Computed values

HSE06 gives the (010) facet of orthorhombic Cd2HgS3 (space group Cmc21) (7.2 Å film) an average nearest-neighbor distance of 2.470 Å, a geometric slab thickness excluding atomic radii of 5.366 Å and a minimum atomic pair distance r_min of 2.415 Å.
r²SCAN gives a neutral missing carbon atom (next to 3 Ta and 2 W) in monoclinic C3N5Ta3W5 (space group Pm) (32-atom cell) a DOS within ~0.4 eV of EF of 0.364 states/eV per atom.
r²SCAN predicts that the (101) facet of tetragonal Cr2RuV3 (space group P4/mmm) (5.5 Å film) has a workfunction of 3.96 eV.
HSE03 gives the (11-20) facet of rhombohedral BeCd2S4Zn (space group R3m) (9.6 Å film) a calculated minimum direct band gap of 2.783 eV.
r²SCAN gives the (11-20) facet of rhombohedral zinc selenide (space group R3m) (6.0 Å film) an electron affinity of 3.39 eV. Experimentally, ZnSe (F-43m) has an electron affinity of 3.9 eV.
HSE06 gives N substituting for C (site 6 of 6) in Ti2Mo2AlC3 (space group P3m1) (16.7% N) a DOS within ~0.4 eV of EF of 0.344 states/eV per atom.
PET-OMat-S+D3(BJ) (machine-learned potential) predicts that the (100) facet of orthorhombic AlAs2B2P (space group Imm2) (3.5 Å film) has a specific surface energy of 1.09 J m⁻².
PBEsol gives tetragonal Mo4Ta5V (space group P4/mmm) a calculated energy band gap of 0.00 eV.
PBEsol gives boron incorporated on the nitrogen sublattice (next to 3 Nb and 3 Ta) in hexagonal CN4Nb3Ta2 (space group P-6m2) (1 in 16) a substitution energy E_sub of 3.51 eV.
r²SCAN predicts that orthorhombic AgSe2Y (space group P212121) has a lattice parameter along the a axis of 4.244 Å, a unit-cell parameter b of 6.822 Å and a cell parameter along the c axis of 13.78 Å.
HSE06 gives Cl substituting for O (site 1 of 4) in LaCrO4 (space group P21/c) (1 in 16) a calculated HOMO-LUMO gap of 2.019 eV, a net spin magnetisation per cell of 5 Bohr magnetons and a max. atomic spin moment ms of 1.617 Bohr magnetons.
PBEsol gives hexagonal nickel polonide (space group P63/mmc) a frequency of the lowest Γ-point optical mode (negative values denote imaginary frequencies) of 88.26 cm⁻¹.